Calculated properties

Within r2SCAN, SnYLi in P6̄2m is found to have a magnetic moment of 0.00 μB per atom.

a TiGeTe₆(001) slab in C2/m was studied in r2SCAN+rVV10, where its surface energy equals 0.25 J/m².

Zr3Al3C5 in P63/mmc was studied in r2SCAN, where its width of the clear window above the lowest plasmon equals 0.14 eV, its width of the hyperbolic range of photon energy equals 0.73 eV, its chroma C* equals 9, its lightness L* equals 59.3, its redness a* equals 6 and its yellowness b* equals -7.

Within r2SCAN, GaYTeO₆ in P3̄1c is found to have a lattice thermal conductivity along a at 300 K by the Boltzmann equation in r2SCAN of 11.61 W/(m K), a lattice thermal conductivity along b at 300 K by the Boltzmann equation in r2SCAN of 11.61 W/(m K), a lattice thermal conductivity along c at 300 K by the Boltzmann equation in r2SCAN of 9.16 W/(m K), a free path beyond which half of the heat is carried at 300 K by the Boltzmann equation in r2SCAN of 54.3 nm, a mean lattice thermal conductivity with one isotope of each element at 300 K by the Boltzmann equation in r2SCAN of 10.88 W/(m K) and a share of the heat-carrying phonons' scattering that is by four-phonon collisions at 300 K by the Boltzmann equation in r2SCAN of 2.7 %.